First-principles data

Compound; Symmetry; System; Theory; Remark; Result; measured
RaSr3S4; Cmmm; -; DD-PBE0; -; "calculated widest band gap in the vicinity of the Fermi level 3.899 eV; calculated electronic gap between occupied and empty levels 3.899 eV"; -
PdFe3CuNi2; P1; -; HSE06; -; "N(E) within ~0.4 eV of EF 0.289 states/eV per atom; spin polarization near EF -25.99 %; highest spin moment of any atom 3.368 μ_B"; -
rhombohedral As2Te3; -; two-dimensional crystal, 3-layer stack; MVS; -; calculated energy band gap 0.66 eV; bulk As2Te3 (C2/m): band gap 1.0 eV (298 K)
Cs2Li2TiSe4; C222; -; MACE-MPA-0 (machine-learned potential); -; K0 17 GPa; -
Sc2S; P4/nmm; (100) face, d_slab = 10.8 Å; HSE06; doubtful: it includes the strain energy of another functional's geometry; surface energy γ 1.17 J/m2; -
hexagonal ZrO; -; P_O center, sublattice concentration 1/18; PBEsol; -; ΔE_sub 5.17 eV; -
Cd2ZnSeTe2; Cmc21; (010) surface, 3.8 Å film; sX-LDA; -; calculated direct gap Eg,dir 2.424 eV; -
Ta2BP; P63/mmc; (11-20) face, d_slab = 8.3 Å; PBEsol; -; N(E) within ~0.2 eV of EF 0.590 states/eV per atom; -